Relaxed structures from a DFT study of these cases:
- a Zn vacancy with added H near the interface of amorphous Al2O3 on ZnO(11-20)
- a Zn vacancy near the interface of amorphous Al2O3 on ZnO(11-20)

They can include metastable forms and reference structures, such as a clean host or a free molecule. Learned potentials proposed many of the starting structures, and made any amorphous part.

A periodic cell (Al50HO139Zn63, charge +2, net moment 1 μB), relaxed in r2SCAN:
253
Lattice="11.2082 0 0 0 10.4233 0 0 0 24.4161" pbc="T T T"
Zn 7.518 2.69 0.252
O 3.934 7.159 0.516
O 9.653 1.735 0.587
Zn 3.812 5.158 0.607
O 7.552 10.05 0.605
Zn 9.545 10.2 0.588
O 7.542 4.595 0.714
Zn 1.848 2.614 0.784
O 1.854 4.617 0.755
O 9.458 7.279 0.842
Zn 1.981 7.909 0.76
Zn 7.626 7.934 0.816
O 1.993 9.806 0.833
Zn 3.737 0.075 0.916
O 3.769 2.081 0.851
Zn 9.298 5.251 0.931
O 6.703 2.086 2.199
Zn 10.325 2.526 2.247
Zn 4.812 7.803 2.239
Zn 6.72 0.133 2.304
O 4.714 4.656 2.288
Zn 6.621 5.207 2.252
O 4.869 9.794 2.333
O 1.019 1.969 2.389
Zn 4.863 2.69 2.391
O 10.391 4.521 2.373
O 1.11 7.183 2.433
O 6.669 7.201 2.357
Zn 10.466 7.817 2.425
O 10.364 9.775 2.358
Zn 1.011 10.408 2.35
Zn 1.018 5.23 2.455
Zn 7.596 2.634 3.849
O 9.452 1.968 3.928
O 7.562 4.604 3.924
Zn 3.845 5.253 3.933
O 3.896 7.231 3.915
O 7.574 9.8 3.933
Zn 3.891 10.414 3.904
O 3.889 1.972 3.963
Zn 2.006 2.582 3.966
O 2.007 4.56 4.003
Zn 9.438 5.174 3.981
O 9.465 7.156 3.998
Zn 7.604 7.813 3.96
Zn 2.026 7.853 4.009
O 2.014 9.825 4.011
Zn 9.441 10.417 3.952
O 6.683 1.975 5.516
Zn 10.396 2.578 5.534
Zn 4.843 2.654 5.539
Zn 6.677 5.214 5.542
Zn 4.826 7.797 5.546
Zn 6.698 0.005 5.568
O 1.068 1.956 5.597
O 4.793 4.618 5.552
O 10.409 4.554 5.587
Zn 1.054 5.202 5.591
O 1.08 7.182 5.618
O 6.684 7.192 5.606
Zn 10.404 7.78 5.592
O 4.823 9.783 5.577
O 10.358 9.763 5.6
Zn 0.988 10.409 5.562
Zn 3.662 0.131 6.845
Zn 7.623 2.569 7.13
O 7.619 4.542 7.142
O 9.479 1.916 7.168
O 3.885 1.987 7.169
Zn 1.992 2.636 7.184
O 2.013 4.594 7.212
Zn 3.879 5.2 7.182
Zn 9.485 5.165 7.209
O 9.476 7.148 7.219
O 3.912 7.221 7.22
Zn 2.015 7.767 7.226
Zn 7.616 7.775 7.219
O 1.987 9.756 7.203
O 7.554 9.759 7.237
Zn 9.457 10.368 7.239
O 1.089 1.935 8.794
O 6.713 1.894 8.776
Zn 4.854 2.549 8.8
Zn 10.414 2.537 8.772
O 10.415 4.506 8.819
O 4.843 4.565 8.767
Zn 6.715 5.139 8.762
Zn 1.062 5.151 8.844
Zn 10.428 7.752 8.813
Zn 1.034 10.408 8.781
O 1.092 7.143 8.851
O 6.73 7.139 8.891
Zn 4.832 7.531 8.879
O 10.42 9.73 8.862
Zn 6.866 10.394 8.938
O 5.093 9.492 9.738
O 7.658 4.486 10.33
O 9.525 1.825 10.391
O 3.952 2.205 10.433
Zn 2.084 2.55 10.359
Zn 7.672 2.518 10.376
O 3.87 6.929 10.437
O 9.569 7.061 10.435
O 1.972 9.661 10.399
O 1.945 4.552 10.473
Zn 3.884 4.897 10.463
Zn 9.535 5.07 10.493
Zn 2.059 7.62 10.455
Zn 7.716 7.709 10.495
O 7.745 9.674 10.486
H 2.873 10.014 10.463
Zn 9.597 10.263 10.594
O 5.078 9.458 11.106
Zn 10.543 2.389 11.94
O 1.211 1.772 11.996
O 6.782 1.801 12.047
Zn 6.809 5.053 12.021
Zn 4.855 7.532 11.994
Zn 4.865 2.424 12.102
O 10.518 4.347 12.083
O 4.931 4.514 12.135
Zn 10.456 7.598 12.102
Zn 1.124 5.145 12.217
O 6.731 7.068 12.236
O 1.231 7.197 12.248
O 10.535 9.579 12.229
Zn 1.183 10.228 12.242
Zn 6.739 10.229 12.175
O 8.033 4.108 13.13
O 2.791 9.419 13.138
O 9.216 6.497 13.204
O 8.057 9.262 13.235
O 2.484 4.209 13.294
O 9.344 1.516 13.408
O 3.612 1.662 13.425
Al 7.782 2.426 13.42
Al 2.075 2.498 13.415
O 3.789 6.778 13.433
Al 4.018 5.009 13.637
Al 7.853 7.548 13.586
Al 2.346 7.773 13.561
Al 9.675 4.818 13.664
Al 9.621 9.931 13.923
Al 3.781 0.078 14.154
O 5.502 10.094 14.171
O 0.65 2.861 14.359
O 0.24 5.527 14.357
O 11.2 0.265 14.584
O 6.81 1.975 14.799
Al 10.443 1.957 14.833
O 9.994 8.333 14.829
O 4.908 4.16 14.879
O 9.559 3.676 15.075
O 1.428 8.135 15.074
Al 11.203 7.06 15.166
Al 6.801 0.223 15.281
O 7.529 7.346 15.332
Al 1.297 4.3 15.382
O 8.583 10.383 15.497
O 2.669 0.246 15.627
O 2.767 5.516 15.672
Al 1.049 9.842 15.716
Al 6.188 3.208 15.934
O 2.463 2.991 16.036
O 6.876 4.863 16.242
Al 3.795 4.116 16.311
O 4.969 7.717 16.296
Al 9.004 7.793 16.266
Al 6.316 6.535 16.424
O 10.181 1.796 16.59
O 10.328 6.659 16.636
Al 9.95 3.546 16.809
Al 3.204 1.54 16.938
O 4.716 2.631 16.928
O 0.324 4.368 16.899
O 6.302 0.04 16.959
Al 3.448 6.722 16.966
Al 9.472 0.18 17.084
O 11.164 9.744 17.192
O 7.315 2.742 17.325
O 4.553 5.362 17.477
Al 5.031 9.108 17.635
O 1.741 6.797 17.714
O 8.763 8.805 17.669
O 3.936 0.053 17.873
Al 7.428 4.578 17.913
Al 0.18 5.9 18.001
O 7.213 6.609 17.987
Al 7.001 1.24 18.172
O 9.19 4.44 18.16
O 3.895 7.871 18.403
O 2.134 1.557 18.451
O 8.658 0.735 18.593
O 2.792 4.129 18.88
Al 7.62 8.107 18.864
Al 11.12 9.023 18.857
Al 1.322 3.036 19.106
Al 4.508 4.509 19.066
O 10.694 7.301 19.124
Al 2.374 7.632 19.147
O 6.174 9.136 19.112
Al 2.835 0.119 19.233
O 6.265 4.173 19.221
O 10.853 2.384 19.338
O 1.645 9.22 19.31
O 0.402 4.745 19.425
Al 9.971 3.948 19.754
O 6.28 1.475 19.875
Al 9.675 1.257 20.073
O 10.388 9.95 20.174
O 8.645 2.773 20.317
Al 5.74 10.265 20.441
Al 6.968 3.126 20.504
O 2.187 6.63 20.492
O 8.161 7.737 20.491
Al 9.802 6.958 20.646
Al 2.311 4.791 20.68
O 3.934 10.291 20.667
O 4.184 4.728 20.802
O 1.758 3.022 20.878
O 9.476 5.23 20.911
O 6.874 4.372 21.798
O 11.033 7.644 21.767
O 6.648 9.653 21.832
O 1.382 0.147 22.021
O 10.136 1.166 21.964
Al 10.875 9.914 21.95
Al 5.286 5.076 22.115
O 5.459 6.838 22.141
Al 1.602 7.088 22.145
Al 7.103 7.783 22.11
Al 1.639 1.953 22.212
Al 3.139 10.102 22.343
O 1.816 5.263 22.37
Al 8.638 4.936 22.499
O 2.929 8.263 22.542
O 3.294 1.565 22.732
O 8.475 6.786 22.782
O 8.765 3.288 23.116
Al 10.109 2.252 23.368
Al 4.577 7.913 23.404
O 10.157 9.22 23.444
O 0.664 2.748 23.506
O 4.628 4.165 23.514
O 6.121 1.566 23.64
O 10.286 5.306 23.599
Al 10.215 7.36 23.553
O 4.515 9.801 23.579
Al 6.359 10.156 23.605
Al 4.549 2.39 23.675
Al 0.829 5.077 23.776
O 6.39 8.245 23.805
O 0.86 6.98 23.918

A periodic cell (Al50HO139Zn63, charge +2, net moment 1 μB), relaxed in r2SCAN:
253
Lattice="11.2082 0 0 0 10.4233 0 0 0 24.4161" pbc="T T T"
Zn 7.514 2.696 0.241
O 3.932 7.156 0.518
O 9.65 1.728 0.584
Zn 3.811 5.155 0.615
O 7.545 10.046 0.609
Zn 9.537 10.196 0.584
O 7.534 4.589 0.731
Zn 1.841 2.612 0.78
O 1.85 4.617 0.756
O 9.453 7.275 0.842
Zn 1.978 7.909 0.763
Zn 7.619 7.927 0.822
O 1.986 9.807 0.823
Zn 3.73 0.073 0.916
O 3.763 2.08 0.854
Zn 9.289 5.243 0.926
O 6.687 2.08 2.212
Zn 10.314 2.526 2.241
Zn 4.804 7.799 2.246
Zn 6.708 0.13 2.304
O 4.702 4.657 2.304
Zn 6.613 5.207 2.26
O 4.857 9.79 2.336
Zn 1.001 10.406 2.34
O 1.008 1.968 2.384
Zn 4.853 2.69 2.395
O 10.385 4.52 2.377
O 1.106 7.182 2.433
O 6.66 7.204 2.365
Zn 10.459 7.812 2.426
O 10.356 9.77 2.353
Zn 1.012 5.229 2.456
O 9.438 1.969 3.924
Zn 7.583 2.634 3.851
O 7.553 4.603 3.94
O 3.889 7.229 3.927
O 7.561 9.8 3.936
Zn 3.879 10.412 3.903
Zn 9.427 10.418 3.938
O 3.876 1.972 3.971
Zn 1.994 2.582 3.957
O 1.999 4.559 4.009
Zn 9.43 5.173 3.982
Zn 3.838 5.251 3.951
O 9.457 7.153 3.999
Zn 7.597 7.814 3.966
Zn 2.018 7.853 4.011
O 2.004 9.824 3.999
O 6.669 1.98 5.532
Zn 10.384 2.582 5.525
Zn 4.828 2.652 5.539
Zn 0.97 10.407 5.549
Zn 6.684 0.008 5.566
O 1.053 1.956 5.584
O 4.785 4.617 5.583
O 10.397 4.556 5.597
Zn 1.046 5.201 5.598
Zn 6.669 5.219 5.551
O 1.073 7.178 5.619
O 6.677 7.196 5.617
Zn 4.819 7.8 5.554
Zn 10.398 7.775 5.593
O 4.812 9.786 5.582
O 10.342 9.759 5.58
Zn 3.629 0.116 6.841
Zn 7.622 2.584 7.129
O 9.466 1.923 7.163
O 3.872 1.974 7.187
Zn 1.971 2.633 7.166
O 2.013 4.589 7.218
O 7.603 4.554 7.166
Zn 3.87 5.207 7.208
Zn 9.482 5.168 7.224
O 9.476 7.148 7.227
O 3.911 7.221 7.237
Zn 2.001 7.772 7.231
Zn 7.62 7.778 7.224
O 1.954 9.754 7.173
O 7.55 9.764 7.231
Zn 9.465 10.371 7.22
Zn 4.878 2.566 8.748
O 1.085 1.934 8.773
O 6.711 1.911 8.802
Zn 10.41 2.527 8.765
O 4.816 4.526 8.828
O 10.419 4.501 8.831
Zn 6.697 5.16 8.777
Zn 10.453 7.768 8.811
O 10.394 9.74 8.837
Zn 1.07 10.371 8.837
Zn 1.065 5.162 8.85
O 1.104 7.126 8.858
O 6.715 7.154 8.901
Zn 4.825 7.594 8.883
Zn 6.939 10.417 8.933
O 5.112 9.542 9.766
O 7.651 4.508 10.34
O 9.527 1.825 10.395
O 3.948 1.968 10.449
Zn 7.696 2.546 10.39
Zn 1.99 2.566 10.352
O 9.571 7.075 10.43
Zn 2.087 7.826 10.416
O 2.001 9.724 10.353
H 3.823 1.002 10.467
O 1.991 4.514 10.462
Zn 3.87 5.038 10.487
Zn 9.539 5.088 10.496
O 3.878 6.998 10.451
Zn 7.724 7.718 10.498
O 7.751 9.689 10.504
Zn 9.634 10.251 10.594
O 5.105 9.508 11.113
Zn 10.544 2.384 11.948
O 1.22 1.793 11.995
Zn 6.802 5.08 12.028
Zn 4.85 7.6 12.024
O 6.786 1.831 12.062
O 10.533 4.349 12.075
O 4.909 4.49 12.126
Zn 10.49 7.619 12.085
Zn 1.275 10.206 12.055
Zn 4.915 2.482 12.242
Zn 1.137 5.162 12.201
O 6.726 7.083 12.246
O 1.247 7.184 12.234
O 10.561 9.597 12.237
Zn 6.784 10.259 12.201
O 8.036 4.131 13.126
O 2.832 9.403 13.136
O 9.235 6.507 13.187
O 8.081 9.267 13.237
O 2.482 4.199 13.281
O 9.351 1.526 13.408
O 3.612 1.654 13.413
Al 2.066 2.49 13.427
Al 7.807 2.452 13.439
O 3.796 6.776 13.429
Al 2.345 7.775 13.544
Al 7.875 7.554 13.582
Al 9.692 4.83 13.658
Al 3.995 5.019 13.662
Al 9.653 9.933 13.915
Al 3.79 0.065 14.152
O 5.523 10.11 14.159
O 0.644 2.865 14.363
O 0.244 5.526 14.358
O 11.195 0.277 14.612
O 6.819 1.982 14.8
Al 10.444 1.954 14.843
O 10.007 8.336 14.827
O 4.912 4.137 14.863
O 9.551 3.68 15.068
O 1.438 8.135 15.069
Al 0.006 7.062 15.162
Al 6.817 0.228 15.284
O 7.548 7.346 15.328
Al 1.296 4.299 15.379
O 8.593 10.386 15.498
O 2.679 0.247 15.62
O 2.788 5.508 15.642
Al 1.055 9.841 15.711
Al 6.193 3.205 15.942
O 2.466 2.987 16.027
O 6.871 4.863 16.242
Al 3.801 4.106 16.308
O 4.981 7.714 16.29
Al 9.02 7.803 16.263
Al 6.334 6.543 16.417
O 10.175 1.809 16.599
O 10.338 6.663 16.634
Al 9.946 3.557 16.804
Al 3.207 1.534 16.937
O 4.718 2.622 16.921
O 0.325 4.371 16.893
O 6.305 0.041 16.957
Al 3.459 6.719 16.957
Al 9.482 0.185 17.085
O 11.17 9.745 17.193
O 7.316 2.743 17.328
O 4.545 5.35 17.474
Al 5.037 9.107 17.635
O 1.752 6.785 17.704
O 8.767 8.804 17.669
O 3.937 0.048 17.871
Al 7.426 4.584 17.917
Al 0.185 5.899 17.999
O 7.213 6.608 17.987
Al 7.006 1.239 18.176
O 9.19 4.447 18.157
O 2.135 1.552 18.448
O 3.901 7.865 18.394
O 8.662 0.731 18.593
O 2.793 4.12 18.881
Al 7.624 8.108 18.864
Al 11.125 9.022 18.857
Al 1.323 3.03 19.11
Al 4.505 4.508 19.069
O 10.702 7.298 19.121
Al 2.38 7.624 19.14
O 6.177 9.136 19.11
Al 2.837 0.115 19.233
O 6.262 4.173 19.221
O 10.856 2.381 19.341
O 1.652 9.213 19.304
O 0.404 4.741 19.42
Al 9.972 3.946 19.751
O 6.281 1.473 19.875
Al 9.676 1.255 20.076
O 10.392 9.947 20.171
O 8.644 2.772 20.307
Al 5.742 10.263 20.443
Al 6.968 3.125 20.504
O 2.187 6.626 20.487
O 8.165 7.737 20.489
Al 9.806 6.958 20.643
Al 2.31 4.788 20.683
O 3.936 10.289 20.667
O 4.183 4.726 20.805
O 1.759 3.018 20.88
O 9.479 5.23 20.905
O 6.873 4.369 21.798
O 11.036 7.645 21.764
O 6.648 9.65 21.833
Al 10.874 9.908 21.949
O 1.383 0.142 22.018
O 10.134 1.16 21.962
Al 5.286 5.073 22.119
O 5.459 6.835 22.141
Al 1.603 7.088 22.142
Al 7.103 7.779 22.112
Al 1.638 1.947 22.214
Al 3.14 10.098 22.344
O 1.814 5.263 22.369
Al 8.643 4.933 22.495
O 2.932 8.26 22.538
O 3.293 1.561 22.733
O 8.475 6.782 22.778
O 8.773 3.293 23.112
Al 10.104 2.25 23.366
Al 4.577 7.909 23.406
O 10.152 9.215 23.442
O 0.662 2.742 23.505
O 4.625 4.164 23.517
O 6.117 1.564 23.64
O 10.288 5.313 23.598
Al 10.212 7.357 23.555
O 4.514 9.798 23.581
Al 6.357 10.153 23.608
Al 4.546 2.388 23.678
Al 0.83 5.082 23.777
O 6.39 8.241 23.805
O 0.862 6.983 23.916

A periodic cell (Al50HO139Zn63, charge +2, net moment 1 μB), relaxed in r2SCAN:
253
Lattice="11.2082 0 0 0 10.4233 0 0 0 24.4161" pbc="T T T"
Zn 7.528 2.696 0.24
O 3.939 7.155 0.513
O 9.661 1.726 0.586
Zn 3.817 5.154 0.607
O 7.557 10.045 0.614
Zn 9.549 10.195 0.594
O 7.542 4.597 0.708
O 3.771 2.078 0.849
Zn 1.849 2.61 0.785
O 1.858 4.615 0.755
O 9.463 7.276 0.845
Zn 1.988 7.908 0.769
Zn 7.63 7.929 0.826
O 1.997 9.805 0.839
Zn 3.74 0.074 0.921
Zn 9.297 5.242 0.929
O 6.699 2.079 2.204
Zn 10.325 2.519 2.245
Zn 6.622 5.203 2.245
Zn 4.814 7.8 2.239
Zn 6.721 0.13 2.31
O 4.713 4.65 2.285
O 4.869 9.79 2.338
O 1.019 1.964 2.389
Zn 4.864 2.685 2.392
O 10.393 4.513 2.37
O 1.112 7.176 2.431
O 6.667 7.2 2.362
Zn 10.468 7.81 2.43
O 10.368 9.768 2.363
Zn 1.014 10.403 2.36
Zn 1.017 5.223 2.456
Zn 7.594 2.629 3.847
O 9.449 1.96 3.926
O 7.561 4.598 3.922
Zn 3.843 5.248 3.923
O 3.893 7.226 3.911
O 7.576 9.792 3.938
Zn 3.888 10.405 3.908
O 3.885 1.963 3.961
Zn 2.004 2.572 3.967
O 2.007 4.55 4
Zn 9.435 5.165 3.974
O 9.462 7.146 3.997
Zn 2.024 7.848 4.008
Zn 7.602 7.806 3.962
O 2.011 9.819 4.025
Zn 9.442 10.41 3.953
O 6.681 1.969 5.52
Zn 4.838 2.639 5.534
Zn 10.393 2.568 5.528
O 4.794 4.603 5.536
Zn 6.674 5.205 5.537
Zn 4.826 7.795 5.537
Zn 6.699 0 5.569
O 1.062 1.943 5.593
O 10.406 4.543 5.582
Zn 1.051 5.188 5.586
O 1.071 7.167 5.607
O 6.681 7.184 5.609
Zn 10.398 7.768 5.591
O 10.357 9.75 5.599
O 4.824 9.78 5.583
Zn 0.987 10.396 5.587
Zn 3.655 0.11 6.855
Zn 7.627 2.564 7.124
O 7.624 4.535 7.137
Zn 3.858 5.191 7.146
O 9.476 1.907 7.165
O 3.883 1.972 7.174
Zn 1.98 2.604 7.186
O 2.004 4.564 7.205
Zn 9.49 5.158 7.202
O 9.471 7.14 7.223
O 3.896 7.211 7.195
Zn 2.003 7.764 7.209
Zn 7.613 7.774 7.216
O 1.98 9.748 7.227
O 7.561 9.757 7.241
Zn 9.48 10.359 7.243
O 4.856 4.611 8.726
Zn 6.728 5.149 8.747
O 1.091 1.88 8.793
O 6.698 1.889 8.775
Zn 10.431 2.506 8.76
Zn 4.862 2.59 8.76
O 10.41 4.479 8.811
Zn 1.056 5.15 8.829
O 1.085 7.125 8.826
Zn 10.439 7.763 8.803
O 6.715 7.153 8.894
Zn 4.798 7.435 8.868
O 10.432 9.736 8.868
Zn 1.143 10.325 8.917
Zn 6.858 10.391 8.921
O 5.065 9.463 9.786
Zn 2.068 2.541 10.325
O 7.653 4.491 10.331
O 9.5 1.828 10.385
O 3.971 2.504 10.447
Zn 7.652 2.527 10.366
O 3.834 6.868 10.43
O 9.561 7.061 10.425
Zn 2.061 7.705 10.406
O 1.901 4.544 10.464
Zn 3.867 4.795 10.453
Zn 9.536 5.072 10.466
Zn 7.715 7.708 10.485
O 1.958 9.628 10.539
O 7.695 9.675 10.497
Zn 9.538 10.266 10.541
O 5.058 9.412 11.12
Zn 10.478 2.448 11.93
Zn 0.9 10.327 11.944
O 1.155 1.83 11.966
Zn 6.828 5.056 12.027
Zn 4.878 7.351 11.953
O 6.766 1.817 12.056
Zn 4.881 2.498 12.133
O 10.504 4.387 12.089
Zn 10.452 7.582 12.088
H 3.043 9.56 12.116
O 4.943 4.58 12.189
Zn 1.13 5.151 12.184
O 6.756 7.074 12.241
O 1.216 7.195 12.244
O 10.386 9.564 12.24
Zn 6.726 10.242 12.184
O 8.039 4.119 13.147
O 2.898 9.404 13.083
O 9.219 6.522 13.235
O 2.48 4.212 13.295
O 7.985 9.294 13.316
O 9.331 1.539 13.412
O 3.581 1.655 13.368
Al 7.772 2.44 13.428
Al 2.046 2.507 13.378
O 3.786 6.784 13.457
Al 2.322 7.723 13.538
Al 7.846 7.563 13.611
Al 9.677 4.839 13.678
Al 4.002 5.017 13.694
Al 9.587 9.945 13.947
Al 3.814 0.147 14.205
O 5.494 10.127 14.213
O 0.655 2.864 14.365
O 0.258 5.545 14.364
O 11.184 0.279 14.567
O 6.812 1.98 14.81
Al 10.438 1.97 14.834
O 4.908 4.133 14.902
O 9.987 8.357 14.855
O 1.43 8.177 15.019
O 9.572 3.693 15.086
Al 11.201 7.081 15.157
Al 6.821 0.228 15.297
Al 1.309 4.303 15.375
O 7.537 7.342 15.356
O 8.598 10.419 15.524
O 2.66 0.247 15.599
O 2.799 5.513 15.658
Al 1.025 9.864 15.702
Al 6.193 3.205 15.954
O 2.467 2.988 16.052
Al 3.801 4.106 16.341
O 6.883 4.859 16.256
O 4.981 7.715 16.303
Al 9.011 7.787 16.292
Al 6.326 6.531 16.445
O 10.206 1.809 16.597
O 10.35 6.668 16.638
Al 9.977 3.557 16.815
O 4.721 2.618 16.949
O 0.346 4.381 16.897
O 6.312 0.04 16.972
Al 3.204 1.544 16.957
Al 3.473 6.724 16.973
Al 9.492 0.198 17.1
O 11.178 9.754 17.192
O 7.323 2.738 17.336
O 4.568 5.361 17.486
Al 5.045 9.108 17.643
O 1.762 6.802 17.702
O 8.782 8.811 17.685
O 3.923 0.038 17.853
Al 7.445 4.569 17.924
Al 0.2 5.903 18.003
O 7.232 6.614 17.998
Al 7.015 1.238 18.188
O 9.208 4.444 18.162
O 3.915 7.866 18.415
O 2.143 1.553 18.464
O 8.673 0.741 18.603
O 2.812 4.123 18.877
Al 7.633 8.115 18.876
Al 11.13 9.022 18.858
Al 1.336 3.037 19.117
Al 4.524 4.51 19.08
O 10.711 7.298 19.124
Al 2.388 7.629 19.148
O 6.185 9.141 19.119
Al 2.844 0.111 19.237
O 6.279 4.173 19.23
O 10.869 2.386 19.346
O 1.656 9.215 19.306
O 0.42 4.744 19.423
Al 9.986 3.95 19.76
O 6.293 1.475 19.887
Al 9.691 1.259 20.086
O 10.401 9.949 20.171
O 8.658 2.777 20.312
Al 6.984 3.127 20.518
O 2.194 6.627 20.49
O 8.177 7.743 20.497
Al 5.755 10.266 20.455
Al 2.324 4.793 20.69
Al 9.816 6.962 20.651
O 3.948 10.288 20.664
O 4.195 4.731 20.81
O 1.774 3.025 20.884
O 9.493 5.234 20.911
O 6.886 4.373 21.805
O 11.049 7.659 21.764
O 6.662 9.652 21.84
O 1.395 0.142 22.015
O 10.147 1.157 21.963
Al 10.886 9.902 21.951
Al 5.3 5.075 22.125
O 5.471 6.837 22.142
Al 1.613 7.093 22.146
Al 7.115 7.782 22.12
Al 1.651 1.948 22.215
Al 3.152 10.1 22.344
O 1.825 5.269 22.374
Al 8.658 4.934 22.506
O 2.944 8.263 22.535
O 3.308 1.56 22.726
O 8.49 6.787 22.78
O 8.791 3.291 23.108
Al 10.118 2.245 23.368
Al 4.587 7.911 23.407
O 10.164 9.218 23.448
O 0.675 2.735 23.506
O 4.633 4.162 23.514
O 6.129 1.564 23.637
O 10.299 5.317 23.6
Al 10.222 7.361 23.561
O 4.524 9.799 23.582
Al 6.369 10.155 23.615
Al 4.557 2.386 23.677
Al 0.839 5.088 23.781
O 6.399 8.241 23.809
O 0.872 6.988 23.916
